compound & symmetry & theory & remark & enthalpy of mixing ΔH$_{mix}$ from the P21/c end members HfO$_{2}$ and ZrO$_{2}$ [meV per atom] \\
\hline
monoclinic ordered Hf$_{0.5}$Zr$_{0.5}$O$_{2}$ & #7 & DFT-LDA & doubtful: it includes the strain energy of another functional's geometry & 0.103 \\